r²SCAN run on CaAg₂Bi₂ (P4/nmm), (001)-oriented surface (remark: on (001), N next to Ag and Ca, H to Bi and Ca) finished: dissociative adsorption barrier of gas-phase NH₃ (r2SCAN) = 1.43 eV, activation barrier Ea for NH₃(ads) dissociation calculated with the r2SCAN functional = 1.80 eV, transition-state (TS) energy for NH₃ splitting at the r2SCAN level = 1.428 eV, r2SCAN dissociative adsorption energy of NH₃ (adjacent fragments) = 1.32 eV
r²SCAN run on La₃Zn₂ (P4/mbm) finished: magnetic moment = 0.0 Bohr magnetons per atom
r²SCAN run on Mg3Hg2Se5 (I-4m2) finished: magnetic moment = 0.0 Bohr magnetons per atom
r2SCAN+rVV10 run on BaEuN2 (C2/m) finished: highest magnetic moment on any atom = 6.32 μ_B, magnetic polarization J = 0.86 T, unsigned degree of spin polarisation at EF = 81 %, E(lowest non-FM order) − E(FM) = 5 meV per magnetic atom
r2SCAN+rVV10 run on ScRhSi₂ (Pnma) finished: K0 = 154 GPa
HSE06+D3 run on α-LiGaO2 (R-3m) finished: magnetic moment = 0.0 Bohr magnetons per atom
r2SCAN+rVV10 run on AgAl5O8 (F-43m) finished: cell volume per atom = 10 Å^3/atom
r2SCAN+U run on Lu7ScW8O32 (C2) (remark: the magnetic order is undecided) finished: magnetic moment = 0.0 Bohr magnetons per atom
r²SCAN run on ZrTiIr (Pnma), (112) surface finished: electron work function = 4.0 eV
HSE run on LiSrN (P42/mmc) finished: theoretical electronic band gap = 1.1 eV
r2SCAN+rVV10 run on Ni₂PtSn₄ (R3̄m) finished: cell volume per atom = 19 Å^3/atom
r2SCAN+U run on SrCaCrNbO6 (Pc) finished: cell volume per atom = 12 Å^3/atom
r2SCAN+rVV10 run on GeTe₂ (I4̄2d), (100)-oriented surface finished: surface formation energy = 0.4 J/m^2
r²SCAN run on Sr₃GeO₅ (I4/mcm) finished: shear elastic modulus = 53 GPa, modulus of elasticity in tension = 133 GPa
HSE run on Li₂C₂O₄ (P2₁/c) finished: theoretical minimum direct energy gap = 5.34 eV
r²SCAN run on La₂AlN₃ (C2/c) finished: magnetic moment = 0.0 Bohr magnetons per atom
GGA-PBEsol run on Ti₅Si₄ (Pnma) finished: magnetic moment = 0.0 Bohr magnetons per atom
r²SCAN run on Sr₂PbO₄ (Pbam), (111)-oriented surface finished: ionization potential = 4.6 eV
r²SCAN run on ZrIrAs (Pnma) finished: formation energy = -1.0 eV per atom
HSE run on Cd₄SiS₆ (Cc) finished: theoretical electronic band gap = 2.5 eV [experiment: band gap 2.75 eV (monoclinic)]
r²SCAN run on Ho2Os2Al (Immm) finished: D_calc = 12.16 g/cm3, E_compound − E_competing phases = 29 meV atom⁻¹, density of states at the Fermi energy = 0.71 per eV per atom
r²SCAN run on stannite Cu2CdSiTe4 (I-42m) finished: lowest energy change on exchanging the positions of two dissimilar atoms = 0.32 eV
DD-RSH-CAM run on Ca₂PO₃N (Pnma) finished: theoretical Eg (DD-RSH-CAM) = 6.80 eV
r2SCAN+U run on Y₇NbMo₈F₄₈ (P1̄) finished: K0 = 7 GPa
the study of doping limits (r2SCAN+rVV10, against HSE06's band edges) run on CsYHgSe₃ (Cmcm) finished: n-type Fermi-level limit below EC = 0.58 eV, Fermi-level limit for hole doping, measured upward from the top of the valence band = 0.00 eV
r2SCAN0 run on Mg₇NiSc₁₆O₃₂ (P4̄3m) finished: cell volume per atom = 12 Å^3/atom
r²SCAN run on Ti₇NbN₈ (Fm3̄m) finished: magnetic moment = 0.0 Bohr magnetons per atom
r²SCAN run on Nd3SbO7 (Cmcm), (110) surface (remark: may be polar) finished: surface formation energy = 1.7 J/m^2
r²SCAN run on BaCrN₂ (P4/nmm) finished: shear elastic modulus = 44 GPa, modulus of elasticity in tension = 118 GPa
r2SCAN+rVV10 run on CdAu₂GeSe₂S₂ (C2) finished: shear elastic modulus = 13 GPa, modulus of elasticity in tension = 36 GPa
r²SCAN run on ScTaO₄ (C2/m) finished: shear elastic modulus = 47 GPa, modulus of elasticity in tension = 130 GPa
r2SCAN+D4 run on Dy3NSe3 (Pnma) finished: cell volume per atom = 23 Å^3/atom